Calculations on a 5-atom Mn cluster on Si(111), with one CH3 on each top Si atom (lowest form found, unreacted with the surface) with r²SCAN+rVV10 (remark: this method missed its lab check; may include a change of the surface itself; includes a change of depth between the clusters; rests on an intact structure that is metastable against reacting with the surface; its magnetic state differs between methods) yield a ΔE of fission into supported clusters of size 3 and 2 of 1.63 eV.